First-principles data

cubic Sc$_{6}$Ga$_{2}$O (110) (Fm$\bar{3}$m) was studied in r²SCAN+rVV10, where its γ$_{surf}$ equals 1.45 J/m2.
tetragonal V$_{2}$FeGe (111) (P4$_{2}$/mmc) was studied in DFT (r2SCAN), where its γ$_{surf}$ equals 2.28 J/m2.
The (111) surface of ZrCoBC (P4/nmm) was studied in DFT (r2SCAN), where its γ$_{surf}$ equals 2.10 J/m2.
orthorhombic SrLaGa$_{3}$O$_{7}$ (221) (Cmm2) was studied in DFT (r2SCAN), where its γ$_{surf}$ equals 1.10 J/m2.
Within DFT (r2SCAN), cubic Ir$_{2}$BeSi (100) (Fm$\bar{3}$m) is found to have a γ$_{surf}$ of 1.91 J/m2.
The (110) surface of Ag16Zn8CrSn7Te8S24 (Cm) was studied in r²SCAN+rVV10, where its γ$_{surf}$ equals 0.62 J/m2.
Within DFT (r2SCAN), orthorhombic HfTaRe (110) (Imma) is found to have a γ$_{surf}$ of 3.19 J/m2.
orthorhombic Mg$_{2}$CdTe$_{3}$ (310) (Cmc2$_{1}$) was studied in DFT (r2SCAN), where its γ$_{surf}$ equals 0.31 J/m2.
hexagonal Ta$_{2}$V$_{3}$Os (11$\bar{2}$0) (P6$_{3}$/mmc) was studied in DFT (r2SCAN), where its γ$_{surf}$ equals 3.22 J/m2.
Within DFT (r2SCAN), tetragonal SrMg$_{2}$V$_{2}$O$_{8}$ (310) (I4$_{1}$cd) is found to have a γ$_{surf}$ of 1.09 J/m2.
hexagonal Sc$_{3}$CuAl$_{3}$Ge$_{2}$ (21$\bar{3}$1) (P$\bar{6}$2m) was studied in DFT (r2SCAN), where its γ$_{surf}$ equals 1.37 J/m2.
hexagonal Ca$_{2}$Co$_{2}$Cl (0001) (P6$_{3}$/mmc) was studied in DFT (r2SCAN), where its γ$_{surf}$ equals 0.40 J/m2.
orthorhombic Zn$_{2}$TiO$_{4}$ (001) (Imma) was studied in DFT (r2SCAN), where its γ$_{surf}$ equals 1.11 J/m2.
Within DFT (r2SCAN), orthorhombic LaScSe$_{3}$ (100) (Pnma) is found to have a γ$_{surf}$ of 0.41 J/m2.
Within DFT (r2SCAN), orthorhombic Sc$_{5}$Rh$_{2}$In$_{4}$ (210) (Pbam) is found to have a γ$_{surf}$ of 1.37 J/m2.
monoclinic Hf$_{2}$NiGa$_{3}$ (11$\bar{2}$) (Cm) (treated as non-magnetic) was studied in DFT (r2SCAN), where its γ$_{surf}$ equals 1.65 J/m2.